NH4Mo3S6·NH3 (No. 6)
functional: r2SCAN+rVV10
mass density: 3.56 g cm⁻³
decomposition energy ΔE_d (compound minus competing phases): 31 meV/atom
atomisation energy per atom: 4.09 eV/atom
DOS(E_F): 0.11 per eV per atom

NbCoSn half-Heusler
functional: r2SCAN meta-GGA
formation enthalpy: -0.30 eV/atom

Mg5TeSe3S (No. 166)
functional: r2SCAN meta-GGA
formation enthalpy: -1.38 eV/atom

Cs8LaIr7O24 (No. 166)
functional: HSE06 hybrid DFT
calculated band gap: 1.16 eV